compound; space group; case; theory; remark; ΔEf relative to the most stable Mg site (Co-rich limit set by E_f = 0 for a native defect) [eV]; ΔEf relative to the most stable Mg site (Si-rich limit set by E_f = 0 for a native defect) [eV]; ΔEf relative to the most stable Mg site (midpoint chemical potentials) [eV]
cobalt disilicide; Fm-3m; substitutional Mg impurity at the Co site; r²SCAN; not checked against measurements; 1.69; 0.63; 1.10